Simulation summary

According to LDA, GaBP2 (space group Cm) (remark: doubtful: it includes the strain energy of another functional's geometry) has an enthalpy of mixing ΔH_mix from the P63mc end members GaP and BP of 125.6 meV atom⁻¹.